At the ωB97X-D3(BJ) level, the gas-phase ligand-exchange reaction SiHI2CH2CH3 + Zn(C2H5)2 → SiI2(CH2CH3)2 + ZnH(C2H5) shows an interatomic distance R(Si-C) of the newly created bond in the first product of 1.86 Å, a MBO(Si–C) for the new bond in the first product of 1.13, a Hirshfeld atomic charge of silicon in product 1 of 0.29 e, a newly formed Zn–H bond distance in product 2 of 1.54 Å, a Mayer bond order of the second product's new zinc–hydrogen bond of 0.94 and a Hirshfeld atomic charge of Zn in the second reaction product of 0.41 e.

According to B3LYP-D4/C-PCM, the third transition state in the aqueous cleavage of the Si-C bond of SiF3-CH3 (a cluster model of a low-k organosilicate) by F⁻ (6 further explicit waters, etchant at 1 mol/L, associative path; at this point: Si-C breaks and H transfer) has a silicon–carbon separation along the bond to the leaving group of 2.141 Å and an imaginary frequency magnitude of 1505 cm⁻¹.

At the ωB97X-D3(BJ) level, the vapor-phase protolysis SiF(CH3)2(N(CH3)2) + HF → SiF2(CH3)(N(CH3)2) + CH4 shows a Si–C bond distance (reacting bond, first reactant) of 1.86 Å, a MBO(Si–C) for the reacting bond in the first reactant of 1.13, a Hirshfeld charge of Si in the first reactant of 0.46 e, a separation between the H and F atoms of the second reactant's reacting bond of 0.93 Å and a BO_Mayer(H–F) of the reacting bond in reactant 2 of 0.97.

According to ωB97X-D3(BJ), an intermediate of the gas-phase ligand exchange Pt(CH3)2(cod) + SiH2Cl2 → PtH(CH3)(cod) + SiHCl2CH3 (singlet, whose only reacting bonds are the old Pt-C and the new Pt-H; cod: 1,5-cyclooctadiene) has a r(Si–C) for the bond made in the reaction of 2.93 Å and a Mayer bond order of the Si–C bond formed in the reaction of 0.07.

According to ωB97X-D3(BJ), the gas-phase ligand-exchange reaction Si(CH3)3(OCH3) + Al(CH3)3 → Si(CH3)4 + Al(CH3O)(CH3)2 has an interatomic distance R(Si-C) of the newly created bond in the first product of 1.88 Å, a MBO(Si–C) for the new bond in the first product of 1.12, a Hirshfeld atomic charge of silicon in product 1 of 0.39 e, a newly formed Al–O bond distance in product 2 of 1.70 Å, a Mayer bond order of the second product's new aluminum–oxygen bond of 1.14 and a Hirshfeld atomic charge of Al in the second reaction product of 0.62 e.

At the B3LYP-D4/C-PCM level, the first intermediate in the aqueous cleavage of the Si-C bond of SiF3-CH2Cl (a cluster model of a low-k film, as made or after a plasma) by HF2⁻ (3 further explicit waters, etchant at 1 mol/L, associative path; at this point: adduct) shows a silicon–carbon separation along the bond to the leaving group of 1.889 Å.

At the B3LYP-D4/C-PCM level, the transition state in the aqueous cleavage of the Si-C bond of Si(OH)3-CH3 (a cluster model of a low-k organosilicate) by water (4 further explicit waters, in pure water, direct path with no adduct; at this point: Si-O forms, Si-C breaks and 2 H transfers) shows a silicon–carbon separation along the bond to the leaving group of 2.508 Å, an imaginary frequency magnitude of 1123 cm⁻¹, a length of the forming Si–O bond of 1.705 Å and a forming bond–leaving group bond angle of 173 °.

According to ωB97X-D3(BJ), SiH(CH3)2(N(CH3)2) + BH3 → SiH2(CH3)(N(CH3)2) + BH2CH3 (gas phase, ligand exchange) has a Si–C bond distance (reacting bond, first reactant) of 1.87 Å, a MBO(Si–C) for the reacting bond in the first reactant of 1.12, a Hirshfeld charge of Si in the first reactant of 0.39 e, a separation between the B and H atoms of the second reactant's reacting bond of 1.20 Å, a BO_Mayer(B–H) of the reacting bond in reactant 2 of 0.98 and a boron partial charge in reactant 2 (Hirshfeld scheme) of 0.18 e.

According to ωB97X-D3(BJ), the vapor-phase conversion of Ni(CH2CHCH2)2 and SiH3N(CH3)2 into Ni(CH2CHCH2)(N(CH3)2) and SiH3CH2CHCH2 via exchange of ligands has a newly formed Si–C bond distance in product 2 of 1.88 Å, a Mayer bond order of the second product's new silicon–carbon bond of 1.03 and a Hirshfeld atomic charge of Si in the second reaction product of 0.31 e.

According to ωB97X-D3(BJ), the saddle point for the gas-phase Si(CH3)2(OH)2 + H2O → Si(CH3)(OH)3 + CH4 protonolysis reaction (singlet path) has a Si-C distance (breaking bond) of 2.18 Å, a Mayer bond order (MBO) of the Si–C bond being broken of 0.61, a H-O distance (breaking bond) of 1.25 Å, a Mayer bond order (MBO) of the H–O bond being broken of 0.41, a length of the forming Si–O bond of 1.90 Å and a Mayer bond order of the forming Si-O bond of 0.72.

According to ωB97X-D3(BJ), the product complex of the gas-phase reaction MoH2Cp2 + SiH(NH2)3 → MoH3Cp + Si(NH2)3(cyclo[CHCHCHCHCH]) (singlet; second reactant: a molecular model of a hydride on nitride; surface modeled: silicon nitride) has a r(Si–C) for the bond made in the reaction of 1.88 Å and a Mayer bond order of the Si–C bond formed in the reaction of 0.99.

At the ωB97X-D3(BJ) level, Si(CH3)3(N(CH3)2)(g) + PH3(g) → CH3N(CH3)Si(CH3)2PH2(g) + CH4(g) shows a Si–C bond distance (reacting bond, first reactant) of 1.87 Å, a MBO(Si–C) for the reacting bond in the first reactant of 1.13, a Hirshfeld charge of Si in the first reactant of 0.41 e, a separation between the H and P atoms of the second reactant's reacting bond of 1.42 Å and a BO_Mayer(H–P) of the reacting bond in reactant 2 of 0.98.

According to ωB97X-D3(BJ), the reactant complex of the gas-phase ligand exchange B(CH3)3 + SiH3N(CH3)2 → B(CH3)2(N(CH3)2) + SiH3CH3 (singlet) has a r(Si–C) for the bond made in the reaction of 3.03 Å and a Mayer bond order of the Si–C bond formed in the reaction of 0.04.

According to B3LYP-D4/C-PCM, the second TS of aqueous-phase Si-C cleavage by HF in the low-k OSG model cluster Si(OH)3-CH3 (2 further explicit waters, etchant at 1 mol/L, associative path; at this point: Si-C breaks and H transfer) has a silicon–carbon separation along the bond to the leaving group of 2.130 Å and an imaginary frequency magnitude of 1325 cm⁻¹.

At the B3LYP-D4/C-PCM level, aqueous-phase Si(OH)3-CH2F (before any attack on the bond shown by the dash) shows a silicon–carbon separation along the bond to the leaving group of 1.875 Å.

According to B3LYP-D4/C-PCM, the first transition state in the aqueous cleavage of the Si-C bond of SiH-CH2 at a corner of the cage Si4(CH2)6, whose other corners bear H (a cluster model of SiC) by water (3 further explicit waters, in pure water, associative path; at this point: Si-O forms and 2 H transfers) has a silicon–carbon separation along the bond to the leaving group of 1.924 Å, an imaginary frequency magnitude of 210 cm⁻¹, a length of the forming Si–O bond of 1.821 Å and a forming bond–leaving group bond angle of 119 °.

At the B3LYP-D4/C-PCM level, the second intermediate in the aqueous cleavage of the Si-C bond of SiF3-CF3 (a cluster model of a low-k film, as made or after a plasma) by F⁻ (3 further explicit waters, etchant at 1 mol/L, associative path; at this point: adduct) shows a silicon–carbon separation along the bond to the leaving group of 2.002 Å, a new Si–O bond length of 1.914 Å and an entering group–reaction centre–leaving group bond angle of 86 °.